Calculations on the (010) surface of Ag3Cd3In (Ama2) with PBEsol yield a surface energy per unit area of 0.68 J/m2. Calculations on the half-Heusler OsHfTe(111) surface with r2SCAN+rVV10 yield a surface energy per unit area of 1.74 J/m2. With r2SCAN, we obtain for the (102) facet of ZrSi2 (zirconium silicide) (#137) a surface energy per unit area of 1.74 J/m2. With r2SCAN+rVV10, we obtain for the (01-18) facet of Ca2HfSnN4 (calcium hafnium tin nitride) (#166) a surface energy per unit area of 1.23 J/m2. With r2SCAN+rVV10, we obtain for the Pb2Na4Sb2IBr(11-20) surface (#160) a surface energy per unit area of 0.47 J/m2. With PBEsol, we obtain for the CdBa4Sb3O12(100) surface (#229) a surface energy per unit area of 0.84 J/m2. Calculations on the (0001) surface of Zr3B3N (R3m) with r2SCAN yield a surface energy per unit area of 1.77 J/m2. Calculations on the PbPTe3(10-17) surface (#148) with r2SCAN+rVV10 yield a surface energy per unit area of 0.22 J/m2. Calculations on the (311) surface of zinc-blende GaAs (F-43m) with r2SCAN+rVV10 yield a surface energy per unit area of 1.04 J/m2. As measured, GaAs (F-43m) has a surface energy of 0.76 J/m² ((110) face, fracture surface energy). With r2SCAN, we obtain for the (112) facet of Mn-Ni-Sn compound MnNiSn (#63) a surface energy per unit area of 1.17 J/m2. With r2SCAN+D4, we obtain for the PNS(001) surface (#19) a surface energy per unit area of 0.61 J/m2. Calculations on the (11-23) surface of Mg9Si5 (P63/m) with r2SCAN yield a surface energy per unit area of 0.87 J/m2. With r2SCAN, we obtain for the (0001) facet of Li3Mo2N4 (lithium molybdenum nitride) (#166) a surface energy per unit area of 0.22 J/m2. Calculations on the HfOS(201) surface (#198) with r2SCAN yield a surface energy per unit area of 1.14 J/m2. With r2SCAN, we obtain for the Ge3P4(311) surface (#215) (remark: may be polar) a surface energy per unit area of 0.73 J/m2. Calculations on the (20-1) surface of SOF2 (Cm) with r2SCAN+rVV10 (remark: perhaps lowered by a distortion) yield a surface energy per unit area of 0.12 J/m2. With r2SCAN, we obtain for the Ta2AlGaNa4O10(001) surface (#26) a surface energy per unit area of 1.44 J/m2. Calculations on the As2S3(100) surface (#5) with r2SCAN+rVV10 yield a surface energy per unit area of 0.15 J/m2. Calculations on the CaGeN2(102) surface (#122) with r2SCAN yield a surface energy per unit area of 1.61 J/m2. With r2SCAN+U, we obtain for the alpha-FeBiO3(01-12) surface a surface energy per unit area of 0.72 J/m2. With r2SCAN+rVV10, we obtain for the (001) facet of Ba2CeS4 (barium cerium sulfide) (#55) a surface energy per unit area of 0.74 J/m2. With r2SCAN, we obtain for the (10-13) facet of Hf2Mo3Si (hafnium molybdenum silicide) (#194) a surface energy per unit area of 2.58 J/m2. With r2SCAN+rVV10, we obtain for the (10-14) facet of Co2AlRh3S8 (cobalt aluminum rhodium sulfide) (#166) (remark: may be polar) a surface energy per unit area of 1.30 J/m2. With r2SCAN, we obtain for the Mg6Ca3Ge2Si3(11-20) surface (#176) (remark: perhaps lowered by a distortion) a surface energy per unit area of 0.88 J/m2. Calculations on the (111) surface of Ti3Sb (Pm-3n) with r2SCAN yield a surface energy per unit area of 1.63 J/m2. With r2SCAN, we obtain for the Te8S(110) surface (#5) a surface energy per unit area of 0.19 J/m2. With r2SCAN, we obtain for the (100) surface of Re8OsIr (Amm2) a surface energy per unit area of 2.86 J/m2. With r2SCAN, we obtain for the Mn2B2H(105) surface (#141) a surface energy per unit area of 1.02 J/m2. Calculations on the SiC2N4(100) surface (#224) with r2SCAN+rVV10 (remark: may be polar) yield a surface energy per unit area of 1.32 J/m2. With r2SCAN+rVV10, we obtain for the (111) facet of CsHgF4 (cesium mercury fluoride) (#15) a surface energy per unit area of 0.24 J/m2. Calculations on the Sr6GeN2Se(001) surface (#31) with r2SCAN yield a surface energy per unit area of 0.65 J/m2. With r2SCAN, we obtain for the (0001) facet of Ca-Al compound CaAl3 (#166) a surface energy per unit area of 0.91 J/m2.